We ran r2SCAN+rVV10 on amorphous SiO2 with free OH (rearranged, 5.5 HF adsorbed per nm²) (1.45 nm² slab cell) (remark: a rebuilt layer, which a real surface needn't reach; from a provisional projection; one patch of a glass that a learned potential made) and found that its average ICOHP of uncleaved silicon–oxygen back bonds before the surface is modified (raised surface Si with 2 added F attached) is -8.58 eV and its average ICOHP of the intact Si–O back bonds after modification for a lifted surface Si atom bonded to 2 added F is -9.28 eV.

When initially bare amorphous InGaZnO4, after replacing 7.7 O per nm² by 2 Cl each (1.16 nm² cell) is calculated with r2SCAN+rVV10 (remark: a rebuilt layer, which a real surface needn't reach; from a provisional projection; one patch of a glass that a learned potential made), the mean ICOHP of the intact In–O back bonds before modification, for surface In bonded to 1 Cl of the added atoms is -4.01 eV and the ICOHP_avg,after of retained In–O back bonds for surface In coordinated by 1 added Cl is -3.87 eV.

We ran r2SCAN+rVV10 on aminated monoclinic HfO2(001), with 3.8 bridging NH2 and 3.8 bridging OH per nm², after replacing 2.8 NH2 per nm² by Br (1.05 nm² slab cell) (remark: from a provisional projection; the starting surface has a lower form) and found that its mean ICOHP of the intact Hf–O back bonds before modification, for surface Hf bonded to 1 Br of the added atoms is -5.11 eV and its ICOHP_avg,after of retained Hf–O back bonds for surface Hf coordinated by 1 added Br is -5.00 eV.

We ran r2SCAN+rVV10 on an otherwise bare anatase TiO2(101) slab carrying 7.8 adsorbed HBr per nm² (1.16 nm² slab cell) (remark: a rebuilt layer, which a real surface needn't reach; from a provisional projection) and found that its mean ICOHP of the intact Ti–O back bonds before modification, for surface Ti bonded to 1 Br of the added atoms is -4.61 eV and its ICOHP_avg,after of retained Ti–O back bonds for surface Ti coordinated by 1 added Br is -4.05 eV.

We ran r2SCAN+rVV10 on the initially clean α-Al2O3(0001) surface after adsorption of 15.3 HF molecules per nm² (1.37 nm² slab cell) (remark: a rebuilt layer, which a real surface needn't reach; from a provisional projection) and found that its average ICOHP of uncleaved aluminum–oxygen back bonds before the surface is modified (raised surface Al with 3 added F attached) is -5.75 eV and its average ICOHP of the intact Al–O back bonds after modification for a lifted surface Al atom bonded to 3 added F is -5.30 eV.